We ran r2SCAN meta-GGA on rhombohedral MgCu₂Se₂ (R-3m) (remark: without LO-TO splitting) and found that its highest zone-center phonon frequency is 305 cm-1. When rhombohedral In₅N₂P₂As (R3m) is calculated with MACE-MPA-0 (machine-learned potential) (remark: without LO-TO splitting), the highest zone-center phonon frequency is 521 cm-1. We ran DFT (PBEsol) on trigonal Ti₂Nb₂VN₅ (P3m1) (remark: without LO-TO splitting) and found that its highest zone-center phonon frequency is 645 cm-1. When CuAgSn2N2O2 (Pm) is calculated with DFT (PBEsol) (remark: without LO-TO splitting), the highest zone-center phonon frequency is 743 cm-1. We ran DFT (PBEsol) on tetragonal Sc₃NiZn₂ (P4/mmm) (remark: without LO-TO splitting) and found that its highest zone-center phonon frequency is 256 cm-1. We ran DFT (PBEsol) on Hf2InC (R3m) (remark: without LO-TO splitting) and found that its highest zone-center phonon frequency is 615 cm-1. We ran SevenNet-l3i5 (machine-learned potential) on orthorhombic CsRbPdCl₄ (Pmmm) (remark: without LO-TO splitting) and found that its highest zone-center phonon frequency is 319 cm-1. When orthorhombic Hf₃CO₂ (Immm) (-2% biaxial strain in the (001) plane) is calculated with DFT (PBEsol) (remark: without LO-TO splitting), the highest zone-center phonon frequency is 719 cm-1.